Calculated properties

- bare cubic TaN(100), distorted, reaction Hacac → acac* + H* (by O-H scission, with the H going to the surface's N; Hacac = acetylacetone (enol)), 1.54 nm² cell, gas at 10 Pa: transition-state theory on r²SCAN+rVV10 (remark: this method missed its lab check on sticking probabilities; a lower path may exist; a structure isn't fully relaxed; its electronic state is in doubt; the ideal slab's distortion is peculiar to this cell; the product can fall back, so it assumes a further step that takes 1 s) log10 of the net rate per site in s⁻¹, ignoring competing reactions (150 °C) -2.6, log10 of the net rate per site in s⁻¹, ignoring competing reactions (250 °C) 0.1, log10 of the net rate per site in s⁻¹, ignoring competing reactions (350 °C) 0.3, log10 of the net rate per site in s⁻¹, ignoring competing reactions (450 °C) 0.3
- β-Si3N4(0001) with 6.0 OH and 6.0 NH per nm², carrying the product of O-H* + Mo(NtBu)2(NMe2)2 → O-Mo(NtBu)2(NMe2)* + HNMe2, reaction Mo(NtBu)2(NMe2)* + H2 → MoH(NtBu)(NHtBu)(NMe2)*, 1.50 nm² cell, gas at 10 Pa: transition-state theory on rev-vdW-DF2//r²SCAN+rVV10 (remark: not checked against measurements; a lower path may exist; the precursor's own reaction is doubtful; the product can fall back, so it assumes a further step that takes 1 s; the slab has a lower form; with estimated vibrations) log10 of the net rate per site in s⁻¹, ignoring competing reactions (150 °C) -14.8, log10 of the net rate per site in s⁻¹, ignoring competing reactions (250 °C) -13.1, log10 of the net rate per site in s⁻¹, ignoring competing reactions (350 °C) -12.9, log10 of the net rate per site in s⁻¹, ignoring competing reactions (450 °C) -12.8
- amorphous HfO₂ film surface with an areal OH density of 6.7/nm², reaction C7H8N* + H* → toluidine at a full inhibitor layer of p-toluidine (bound by toluidine + OH* → C7H8N* + H2O; 4.2 per nm²), 1.19 nm² cell: transition-state theory on optB88-vdW//r²SCAN+rVV10 (remark: r2SCAN+rVV10 missed its lab check on layers' densities and losses; one patch of a glass that a learned potential made) log10 of the net rate per site in s⁻¹, ignoring competing reactions (150 °C) 1.0, log10 of the net rate per site in s⁻¹, ignoring competing reactions (250 °C) 4.4, log10 of the net rate per site in s⁻¹, ignoring competing reactions (350 °C) 6.7, log10 of the net rate per site in s⁻¹, ignoring competing reactions (450 °C) 8.3
- clean W(110) surface, reaction W(CO)6 → W(CO)5* + CO* at a full inhibitor layer of butanethiol (bound by BuSH → C4H9S* + ½ H2; 6.1 per nm²), 1.48 nm² cell, gas at 10 Pa: transition-state theory on optB88-vdW//r²SCAN+rVV10 (remark: not checked against measurements; from a constrained structure, not a true saddle; other bonds change too; the final products' energy is unknown; the inhibitors move aside, over an unknown barrier; the top may be a constrained point on the way into the layer; with estimated vibrations) log10 of the net rate per site in s⁻¹, ignoring competing reactions (150 °C) -67.3, log10 of the net rate per site in s⁻¹, ignoring competing reactions (250 °C) -55.1, log10 of the net rate per site in s⁻¹, ignoring competing reactions (350 °C) -46.8
- clean Cu(111) surface, reaction SiH2(NEt2)2 → C8H21N2Si* + H* (by C-H scission; SiH2(NEt2)2 = bis(diethylamino)silane) at a full inhibitor layer of butanethiol (bound by BuSH → C4H9S* + ½ H2; 6.1 per nm²), 1.48 nm² cell, gas at 10 Pa: transition-state theory on rev-vdW-DF2//r²SCAN+rVV10 (remark: not checked against measurements; a surface atom is drawn up, over an unknown barrier; from a constrained structure, not a true saddle; the final products' energy is unknown; with estimated vibrations) log10 of the net rate per site in s⁻¹, ignoring competing reactions (150 °C) -37.3, log10 of the net rate per site in s⁻¹, ignoring competing reactions (250 °C) -30.7, log10 of the net rate per site in s⁻¹, ignoring competing reactions (350 °C) -26.2
- wurtzite-type CoO(0001) surface with a bridging OH coverage of 5.7 nm⁻² (model of the native oxide of Co), reaction Ru(tmm)(CO)3 → C7H5O3Ru* + H* (by C-H scission, and then H2O leaves to the gas; Ru(tmm)(CO)3 = tricarbonyl(trimethylenemethane)ruthenium) at a full inhibitor layer of butylphosphonic acid (bound by BuPO3H2 → PC4H10O3* + H*; 2.8 per nm²), less one molecule per cell,, 1.40 nm² cell, gas at 10 Pa: transition-state theory on r²SCAN+rVV10 (remark: not checked against measurements; from a constrained structure, not a true saddle; the highest top is that of the by-product's leaving; the true top may be higher; with estimated vibrations) log10 of the net rate per site in s⁻¹, ignoring competing reactions (150 °C) -10.5, log10 of the net rate per site in s⁻¹, ignoring competing reactions (250 °C) -8.7, log10 of the net rate per site in s⁻¹, ignoring competing reactions (350 °C) -7.4
- bare Ir(111), reaction Hf(NMe2)4 → Hf(NMe2)3* + NMe2* (Hf(NMe2)4 = tetrakis(dimethylamido)hafnium), 1.02 nm² cell, gas at 10 Pa: transition-state theory on r²SCAN+rVV10 (remark: this method missed its lab check on sticking probabilities; crowded by its periodic images; the product can fall back, so it assumes a further step that takes 1 s; the saddle may be that of another motion; with estimated vibrations) log10 of the net rate per site in s⁻¹, ignoring competing reactions (150 °C) -3.0, log10 of the net rate per site in s⁻¹, ignoring competing reactions (250 °C) -2.6, log10 of the net rate per site in s⁻¹, ignoring competing reactions (350 °C) -2.2, log10 of the net rate per site in s⁻¹, ignoring competing reactions (450 °C) -2.0
- amorphous MoO3 with 4.1 OH per nm² (a model of molybdenum's native oxide), reaction O-[C4H12NSi]* + MoO2Cl2 → O-MoOCl2(O[C4H12NSi])* at a full inhibitor layer of bis(dimethylamino)dimethylsilane (bound by SiMe2(NMe2)2 + H* → SiC4H12N* + C2H7N; 2.0 per nm²), 1.46 nm² cell, gas at 10 Pa: transition-state theory on optB88-vdW//r²SCAN+rVV10 (remark: not checked against measurements; one patch of a glass that a learned potential made; the product can fall back, so it assumes a further step that takes 1 s; with estimated vibrations) log10 of the net rate per site in s⁻¹, ignoring competing reactions (250 °C) -9.0, log10 of the net rate per site in s⁻¹, ignoring competing reactions (400 °C) -9.7, log10 of the net rate per site in s⁻¹, ignoring competing reactions (550 °C) -10.5
- Si₀.₅Ge₀.₅(100) terminated with OH on the Si atom and H on the Ge atom of every dimer, on alternate sides of the row, reaction O-H* + Ru(tmm)(CO)3 → O-Ru(CO)3(tmm·H)* (Ru(tmm)(CO)3 = tricarbonyl(trimethylenemethane)ruthenium) at a full inhibitor layer of (dimethylamino)trimethylsilane (bound by SiMe3(NMe2) + H* → SiC3H9* + C2H7N; 3.3 per nm²), less one molecule per cell,, 1.22 nm² cell, gas at 10 Pa: transition-state theory on r²SCAN+rVV10 (remark: not checked against measurements; one random arrangement of the alloy; the product can fall back, so it assumes a further step that takes 1 s; with estimated vibrations) log10 of the net rate per site in s⁻¹, ignoring competing reactions (150 °C) -14.5, log10 of the net rate per site in s⁻¹, ignoring competing reactions (250 °C) -14.4, log10 of the net rate per site in s⁻¹, ignoring competing reactions (350 °C) -14.4
- germanium (100) surface, 2×1 dimer reconstruction, with one hydrogen atom on each dimer atom, reaction PH2(tBu) → PH2* + tBu* (PH2(tBu) = (tert-butyl)phosphine), 1.28 nm² cell, gas at 10 Pa: transition-state theory on HSE06-D3(BJ)//r²SCAN+rVV10 (remark: r2SCAN+rVV10 missed its lab check on sticking probabilities; a higher saddle may lie on the way; a lower path may exist; with estimated vibrations) log10 of the net rate per site in s⁻¹, ignoring competing reactions (150 °C) -34.4, log10 of the net rate per site in s⁻¹, ignoring competing reactions (250 °C) -27.8, log10 of the net rate per site in s⁻¹, ignoring competing reactions (350 °C) -23.4, log10 of the net rate per site in s⁻¹, ignoring competing reactions (450 °C) -20.3
- hydroxylated wz-ZnO(0001) slab with a bridging OH surface density of 5.6 nm⁻², reaction C4H9S* → C4H8 + SH* at a full inhibitor layer of butanethiol (bound by BuSH + OH* → C4H9S* + H2O; 5.5 per nm²), 1.44 nm² cell: transition-state theory on optB88-vdW//r²SCAN+rVV10 (remark: r2SCAN+rVV10 missed its lab check on layers' densities and losses; the polar slab has an unscreened field) log10 of the net rate per site in s⁻¹, ignoring competing reactions (150 °C) -16.9, log10 of the net rate per site in s⁻¹, ignoring competing reactions (250 °C) -11.0, log10 of the net rate per site in s⁻¹, ignoring competing reactions (350 °C) -6.9, log10 of the net rate per site in s⁻¹, ignoring competing reactions (450 °C) -4.0
- clean NiSi(010) (Pnma setting, b the shortest axis), reaction MoO2Cl2 → MoOCl2* + O* at a full inhibitor layer of aniline (bound by aniline → C6H6N* + H*; 2.7 per nm²), 1.13 nm² cell, gas at 10 Pa: transition-state theory on optB88-vdW//r²SCAN+rVV10 (remark: not checked against measurements; the product can fall back, so it assumes a further step that takes 1 s; the slab has a lower form; with estimated vibrations) log10 of the net rate per site in s⁻¹, ignoring competing reactions (250 °C) -7.4, log10 of the net rate per site in s⁻¹, ignoring competing reactions (400 °C) -5.8, log10 of the net rate per site in s⁻¹, ignoring competing reactions (550 °C) -4.7
- pristine TiN(100), reaction [C3H5O]* + Ru(tmm)(CO)3 → [C3H5O]Ru(tmm)(CO)2* + CO (Ru(tmm)(CO)3 = tricarbonyl(trimethylenemethane)ruthenium) at a full inhibitor layer of acetone (bound by acetone → C3H5O* + ½ H2; 3.4 per nm²), 1.78 nm² cell, gas at 10 Pa: transition-state theory on r²SCAN+rVV10 (remark: not checked against measurements; a higher saddle may lie on the way; from a constrained structure, not a true saddle; its electronic state is in doubt; the constraint may raise the top; the true top may be higher; with estimated vibrations) log10 of the net rate per site in s⁻¹, ignoring competing reactions (150 °C) -28.8, log10 of the net rate per site in s⁻¹, ignoring competing reactions (250 °C) -23.7, log10 of the net rate per site in s⁻¹, ignoring competing reactions (350 °C) -20.3
- bare Ru(0001), reaction Ru(EtCp)2 → C14H17Ru* + H* (by C-H scission; Ru(EtCp)2 = bis(ethylcyclopentadienyl)ruthenium) at a full inhibitor layer of CF3C2H4SH (bound by CF3C2H4SH → C3H4SF3* + ½ H2; 5.7 per nm²), less one molecule per cell,, 1.57 nm² cell, gas at 10 Pa: transition-state theory on r²SCAN+rVV10 (remark: not checked against measurements; assumes that the H is carried off; the reference layer relaxed to a lower form; with estimated vibrations) log10 of the net rate per site in s⁻¹, ignoring competing reactions (150 °C) -9.2, log10 of the net rate per site in s⁻¹, ignoring competing reactions (250 °C) -7.8, log10 of the net rate per site in s⁻¹, ignoring competing reactions (350 °C) -6.8
- methylated a-SiO₂ slab modeling SiOCH, bearing 2.8 Si-CH₃ groups and 1.4 OH groups per nm², reaction O-H* + AlHMe2 → O-AlHMe* + CH4 (AlHMe2 = hydridodimethylaluminium) at a full inhibitor layer of (dimethylamino)trimethylsilane (bound by SiMe3(NMe2) + H* → SiC3H9* + C2H7N; 0.7 per nm²), 1.45 nm² cell, gas at 10 Pa: transition-state theory on optB88-vdW//r²SCAN+rVV10 (remark: not checked against measurements; one patch of a glass that a learned potential made; the slab may have a lower form; with estimated vibrations) log10 of the net rate per site in s⁻¹, ignoring competing reactions (150 °C) -8.2, log10 of the net rate per site in s⁻¹, ignoring competing reactions (250 °C) -6.9, log10 of the net rate per site in s⁻¹, ignoring competing reactions (350 °C) -6.1
- amorphous WO3 with 4.1 OH per nm² (a model of tungsten's native oxide), reaction MoO2(acac)2 → MoO2(acac)* + acac* (MoO2(acac)2 = bis(acetylacetonato)dioxomolybdenum), 1.46 nm² cell, gas at 10 Pa: transition-state theory on optB88-vdW//r²SCAN+rVV10 (remark: r2SCAN+rVV10 missed its lab check on sticking probabilities; a higher saddle may lie on the way; an approximate top, which may be no true saddle; one patch of a glass that a learned potential made; the product can fall back, so it assumes a further step that takes 1 s; with estimated vibrations) log10 of the net rate per site in s⁻¹, ignoring competing reactions (150 °C) 1.5, log10 of the net rate per site in s⁻¹, ignoring competing reactions (250 °C) 2.4, log10 of the net rate per site in s⁻¹, ignoring competing reactions (350 °C) -0.5, log10 of the net rate per site in s⁻¹, ignoring competing reactions (450 °C) -2.9